Computed values

gaseous MgH(NEt2), name: (diethylamido)hydridomagnesium / ωB97M-V//ωB97X-D3(BJ) / N(2p) character of the hole left by vertical ionisation: 76 % / H(1s) character of the hole left by vertical ionisation: 18 % / r.m.s. radius of the orbital that loses an electron on vertical ionisation: 1.5 Å